Simulation summary

## Ir(111) bonded to anti-anatase-structured Mo2N(001)
r2SCAN+rVV10 results
interfacial separation: 2.18 Å

## Pt(111) bonded to rock salt-structured LiCl(110)
r2SCAN+rVV10 results
interfacial separation: 2.55 Å

## Ni(111) bonded to Al-terminated 211 MAX-structured Ti2AlN(0001)
r2SCAN+rVV10 results
interfacial separation: 2.00 Å

## Ni(001) bonded to fluorite-structured CaF2(110)
r2SCAN+rVV10 results
interfacial separation: 2.21 Å

## Cd(0001) bonded to TaN(110) (rock salt type)
r2SCAN+rVV10 results
interfacial separation: 2.47 Å

## Ni(111) on TiO2-ended SrTiO3(001) (cubic perovskite structure)
r2SCAN+rVV10 results
interfacial separation: 2.07 Å

## V(110) bonded to rock salt-structured MgO(110)
r2SCAN+rVV10 results
interfacial separation: 2.24 Å

## Pt(001) on TiO2(101) (anatase structure)
r2SCAN+rVV10 results
interfacial separation: 1.87 Å

## Ag(001) bonded to fluorite-structured BaF2(110)
r2SCAN+rVV10 results
interfacial separation: 2.86 Å

## Pt(111) bonded to Sr-terminated orthorhombic perovskite-structured SrZrO3(010)
r2SCAN+rVV10 results
interfacial separation: 2.40 Å

## Ru(0001) bonded to scheelite-structured BaWO4(001)
r2SCAN+rVV10 results
interfacial separation: 1.67 Å

## Cu(001) bonded to Si-terminated X1 oxyorthosilicate-structured La2SiO5(010)
r2SCAN+rVV10 results
interfacial separation: 1.71 Å